DFT results

Crystal, Symmetry, System, Theory, Remark, Minimum distance between any two atoms [Å]
monoclinic CoGe, -, -, LDA, -, 2.324
gamma-NOTa, -, -, PBE, -, 1.923
IrPtSi2, P21/m, -, PBEsol, -, 2.395
HfO4Ti, P21/m, -, PBEsol, -, 1.786
Au2InSb, P21/m, -, PBE, -, 2.850
Ge3S2Sn2Te3, Cm, -, PBEsol, -, 2.553
Al3As2Y2, C2/m, -, PBEsol, -, 2.631
GeN4Sn2, P21/m, -, PBEsol, -, 1.832
FeNi4Pd2, C2/m, -, PBEsol, -, 2.425
Pt3Se2Te4, Cm, -, PBE, -, 2.593
CN2Ti3, P21/m, -, PBE, -, 2.113
AlBN2, Cm, -, PBEsol, -, 1.488
AlO4Ta, C2/m, -, r2SCAN, -, 1.811
monoclinic ZrO2, P21/c, -, PBEsol, -, 2.044
Ge2Sb2Te5, Cm, -, PBEsol, -, 2.742
In5GaAs6, Cm, -, PBE, -, 2.517
C4Ta2TiV, C2/m, -, PBEsol, -, 2.133
Ge2MoSi2W, Cm, -, PBE, -, 2.635
AlGaS3, Cc, "(010) slab, 6.4 Å slab", r2SCAN, doubtful, 2.165
Sc2AlN3, C2/m, -, PBEsol, -, 2.084
Ge2HfSi2Ti, C2, -, PBEsol, -, 2.607
Pt3Ag2, C2/m, -, r2SCAN, -, 2.774
PdPtSi2, P21/m, -, LDA, -, 2.407
AlGa3S6, Cm, -, PBE, -, 2.295